S3SeSnZn2 (No. 8); PBEsol+U (remark: doubtful: it includes the strain energy of another functional's geometry); energy of mixing from Zn2SnSe4 and Zn2SnS4 in the I-42m structure 2.873 meV/atom